Simulation summary

formula & space group & functional & remark & result \\
\hline
C18H14O2N4 & C2/c & G0W0 with the Bethe-Salpeter equation (from r2SCAN) & - & theoretical optical gap E_opt from G_0W_0 plus the Bethe-Salpeter equation 3.73 eV; lowest direct exciton energy (G0W0+BSE) 3.74 eV; theoretical electron–hole binding energy counted in the optical gap E_opt 1.44 eV; E_b (lowest singlet exciton, G0W0 QP levels) 1.44 eV \\
double perovskite LiLa2SbO6 & - & G0W0 with the Bethe-Salpeter equation (from r2SCAN) & estimated for the indirect exciton, with the direct one at 6.72 eV & theoretical optical gap E_opt from G_0W_0 plus the Bethe-Salpeter equation 6.46 eV \\
C17H17O2N & P-1 & G0W0 with the Bethe-Salpeter equation (from r2SCAN) & estimated for the indirect exciton, with the direct one at 3.97 eV & theoretical optical gap E_opt from G_0W_0 plus the Bethe-Salpeter equation 3.75 eV \\
C22H4O2F8 & P-1 & G0W0 with the Bethe-Salpeter equation (from r2SCAN) & - & theoretical optical gap E_opt from G_0W_0 plus the Bethe-Salpeter equation 2.28 eV; lowest direct exciton energy (G0W0+BSE) 2.37 eV; theoretical electron–hole binding energy counted in the optical gap E_opt 1.65 eV; E_b (lowest singlet exciton, G0W0 QP levels) 1.65 eV \\
Ca2Ge & Pnma & G0W0 with the Wannier-Mott model (from r2SCAN) & with the binding by the Wannier-Mott model & theoretical optical gap E_opt from G_0W_0 plus the Bethe-Salpeter equation 0.94 eV; lowest direct exciton energy (G0W0+BSE) 0.94 eV \\
Al2 Mg1 Te4 & I-4 & G0W0 with the Wannier-Mott model (from r2SCAN) & with the binding by the Wannier-Mott model & theoretical optical gap E_opt from G_0W_0 plus the Bethe-Salpeter equation 3.50 eV; lowest direct exciton energy (G0W0+BSE) 3.50 eV \\
Y2P4O13 & C2/c & G0W0 with the Bethe-Salpeter equation (from r2SCAN) & - & theoretical optical gap E_opt from G_0W_0 plus the Bethe-Salpeter equation 7.73 eV; lowest direct exciton energy (G0W0+BSE) 7.76 eV; theoretical electron–hole binding energy counted in the optical gap E_opt 1.18 eV \\
C7H7N2SBr & C2/c & G0W0 with the Bethe-Salpeter equation (from r2SCAN) & estimated for the indirect exciton, with the direct one at 4.32 eV & theoretical optical gap E_opt from G_0W_0 plus the Bethe-Salpeter equation 4.21 eV \\